Simulation summary

Within r2SCAN-D4//ωB97X-D3(BJ), the gas-phase ion-pair formation e⁻ + WCp2H → WCpH⁺ + Cp⁻ + e⁻ (remark: not checked against measurements) is found to have a thermodynamic threshold (T = 0 K) of 9.83 eV.
Within CCSD(T)//ωB97X-D3(BJ), the gas-phase dissociative electron attachment e⁻ + Li(dmae) → Li⁻ + dmae (dmae: 2-dimethylaminoethoxo) (remark: not checked against measurements) is found to have a thermodynamic threshold (T = 0 K) of 3.77 eV.
Within PBE0-D3(BJ)//ωB97X-D3(BJ), the gas-phase dissociative electron attachment e⁻ + AsH2(OMe) → AsH2⁻ + OCH3 (remark: not checked against measurements) is found to have a thermodynamic threshold (T = 0 K) of 1.49 eV.
the gas-phase DEA reaction CF3OCF=CF2 + e⁻ → CF2OCFCF2 + F⁻ (parent molecule: perfluoro(methyl vinyl ether)) was studied in ωB97M-V//ωB97X-D3(BJ) (remark: not checked against measurements), where its thermodynamic threshold (T = 0 K) equals 2.16 eV.
the gas-phase dissociative ionization e⁻ + SbCl2(NHMe) → SbCl2 + NHMe⁺ (rearranged) + 2 e⁻ was studied in B2GP-PLYP-D3(BJ)//ωB97X-D3(BJ) (remark: not checked against measurements), where its thermodynamic threshold (T = 0 K) equals 8.61 eV.
the gas-phase dissociative electron attachment e⁻ + Sb(OMe)2 → Sb(OMe) + OCH3⁻ was studied in ωB97M-V//ωB97X-D3(BJ) (remark: not checked against measurements), where its thermodynamic threshold (T = 0 K) equals 1.37 eV.
the dissociative attachment process e + MoF6 → F + MoF5⁻ in the gas phase was studied in ωB97M-V//ωB97X-D3(BJ) (remark: not checked against measurements), where its thermodynamic threshold (T = 0 K) equals 0.19 eV.
the gas-phase dissociative ionization e⁻ + Si(NMe2)(OMe)3 → Si(NMe2)(OMe)2⁺ + OCH3 + 2 e⁻ was studied in PBE0-D3(BJ)//ωB97X-D3(BJ) (remark: not checked against measurements), where its thermodynamic threshold (T = 0 K) equals 10.66 eV.